First-principles data

compound  space group  functional  result
clinopyroxene zinc metasilicate  No. 15  Boltzmann equation in r²SCAN  fraction of the phonon thermal conductivity carried by interband tunneling at room temperature (r2SCAN BTE) 15.84 %; max-to-min anisotropy ratio of the phonon thermal conductivity at room temperature from r²SCAN BTE calculations 2.56; r2SCAN phonon thermal conductivity κph in the direction of poorest heat conduction at room temperature 2.33 W/m·K; mean relative spectral width of the phonon modes at room temperature from Boltzmann transport theory at the r²SCAN level 2.96 %; lattice thermal conductivity (κxx + κyy + κzz)/3 at room temperature (r2SCAN, BTE) 3.56 W/m·K
tetragonal AgCuIn2Se4  No. 82  Boltzmann equation in r²SCAN+rVV10  fraction of the phonon thermal conductivity carried by interband tunneling at room temperature (r2SCAN BTE) 6.07 %; max-to-min anisotropy ratio of the phonon thermal conductivity at room temperature from r²SCAN BTE calculations 1.15; lowest directional κL at room temperature (r2SCAN, phonon BTE) 1.65 W/m·K; mean relative spectral width of the phonon modes at room temperature from Boltzmann transport theory at the r²SCAN level 4.18 %; r²SCAN+rVV10 κl,avg at room temperature 1.81 W/m·K
tetragonal CaB2C2  No. 140  Boltzmann equation in r²SCAN+rVV10  fraction of the phonon thermal conductivity carried by interband tunneling at room temperature (r2SCAN BTE) 1.00 %; max-to-min anisotropy ratio of the phonon thermal conductivity at room temperature from r²SCAN BTE calculations 2.99; lowest directional κL at room temperature (r2SCAN, phonon BTE) 15.59 W/m·K; mean relative spectral width of the phonon modes at room temperature from Boltzmann transport theory at the r²SCAN level 0.50 %; r²SCAN+rVV10 κl,avg at room temperature 36.3 W/m·K
orthorhombic Y3AlSe6  No. 36  Boltzmann equation in r²SCAN  fraction of the phonon thermal conductivity carried by interband tunneling at room temperature (r2SCAN BTE) 10.00 %; max-to-min anisotropy ratio of the phonon thermal conductivity at room temperature from r²SCAN BTE calculations 1.49; lowest directional κL at room temperature (r2SCAN, phonon BTE) 1.65 W/m·K; mean relative spectral width of the phonon modes at room temperature from Boltzmann transport theory at the r²SCAN level 1.40 %; average lattice thermal conductivity at room temperature (r2SCAN) 2.1 W/m·K
hexagonal BaHfSi3O9  No. 188  Boltzmann equation in r²SCAN  fraction of the phonon thermal conductivity carried by interband tunneling at room temperature (r2SCAN BTE) 10.52 %; max-to-min anisotropy ratio of the phonon thermal conductivity at room temperature from r²SCAN BTE calculations 1.57; lowest directional κL at room temperature (r2SCAN, phonon BTE) 2.36 W/m·K; mean relative spectral width of the phonon modes at room temperature from Boltzmann transport theory at the r²SCAN level 1.78 %; average lattice thermal conductivity at room temperature (r2SCAN) 2.81 W/m·K
γ-Ca2SiO4  Pnma  Boltzmann equation in r²SCAN  fraction of the phonon thermal conductivity carried by interband tunneling at room temperature (r2SCAN BTE) 5.72 %; max-to-min anisotropy ratio of the phonon thermal conductivity at room temperature from r²SCAN BTE calculations 1.69; r2SCAN phonon thermal conductivity κph in the direction of poorest heat conduction at room temperature 5.28 W/m·K; mean relative spectral width of the phonon modes at room temperature from Boltzmann transport theory at the r²SCAN level 1.45 %; lattice thermal conductivity (κxx + κyy + κzz)/3 at room temperature (r2SCAN, BTE) 7.44 W/m·K
trigonal CaZrTeO6  No. 149  Boltzmann equation in r²SCAN  fraction of the phonon thermal conductivity carried by interband tunneling at room temperature (r2SCAN BTE) 2.95 %; max-to-min anisotropy ratio of the phonon thermal conductivity at room temperature from r²SCAN BTE calculations 1.84; lowest directional κL at room temperature (r2SCAN, phonon BTE) 3.85 W/m·K; mean relative spectral width of the phonon modes at room temperature from Boltzmann transport theory at the r²SCAN level 1.40 %; average lattice thermal conductivity at room temperature (r2SCAN) 6 W/m·K
orthorhombic BaGa2O3S  No. 44  Boltzmann equation in r²SCAN  fraction of the phonon thermal conductivity carried by interband tunneling at room temperature (r2SCAN BTE) 20.09 %; κL,max/κL,min (r2SCAN, 300 K) 1.68; r2SCAN phonon thermal conductivity κph in the direction of poorest heat conduction at room temperature 1.26 W/m·K; r2SCAN average phonon linewidth-to-frequency ratio at room temperature 4.3 %; lattice thermal conductivity (κxx + κyy + κzz)/3 at room temperature (r2SCAN, BTE) 1.67 W/m·K